Task: estimate the rev-vdW-DF2 result for monoclinic Ge₂Sn₂TeSSe₂ in Cm (at 1 GPa).
Answer: mean atomic volume 25.1 Å³/atom

Task: estimate the r2SCAN meta-GGA result for monoclinic Hf₄Zr₄CN in C2/m.
Answer: mean atomic volume 18.9 Å³/atom

Q: What does DFT (PBEsol) give for hexagonal Mn₅Au in P6̄2m?
A: The mean atomic volume is 11.3 Å³/atom.

Task: estimate the HSE06 hybrid DFT result for Au5NiAs in P4/mmm.
Answer: mean atomic volume 17.7 Å³/atom

Q: What does optB88-vdW give for tetragonal Ag₅Al₂ in I4/mmm?
A: The mean atomic volume is 16.9 Å³/atom.

Q: What does mBEEF give for tetragonal Mo₃Al₂ in P4/mbm?
A: The mean atomic volume is 15.0 Å³/atom.

Q: What does DFT (PBEsol) give for monoclinic YAu₂Cu₃O₆ in C2/m?
A: The mean atomic volume is 14.7 Å³/atom.

Task: estimate the r2SCAN+SOC result for trigonal In₃AlN₂As₂ in P3m1.
Answer: mean atomic volume 19.9 Å³/atom

Q: What does PET-OMat-S (machine-learned potential) give for tetragonal CaIn₂Sb in P4/mmm (at 3 GPa)?
A: The mean atomic volume is 25.7 Å³/atom.

Q: What does r2SCAN meta-GGA give for monoclinic Mo₂As₂P in Cm?
A: The mean atomic volume is 17.0 Å³/atom.

Task: estimate the DFT (PBEsol) result for hexagonal FePb in P6/mmm.
Answer: mean atomic volume 19.1 Å³/atom

Q: What does r2SCAN meta-GGA give for orthorhombic Hf₃MoC₃N in Amm2?
A: The mean atomic volume is 11.7 Å³/atom.

Q: What does r2SCAN+D4 give for B6P3AsSb2 in P3m1?
A: The mean atomic volume is 14.0 Å³/atom.

Q: What does PET-MAD-S 1.6 (machine-learned potential) give for cubic PtGa in Pm3̄m?
A: The mean atomic volume is 14.8 Å³/atom.

Q: What does PET-MAD-S 1.6+D3(BJ) (machine-learned potential) give for orthorhombic AtBr₂Cl in Cmc2₁?
A: The mean atomic volume is 33.6 Å³/atom.

Q: What does DFT (PBEsol) give for tetragonal Hg₃Zn₂S₅ in I4̄m2 (uniaxial strain ε = +0.5% along [001])?
A: The mean atomic volume is 22.8 Å³/atom.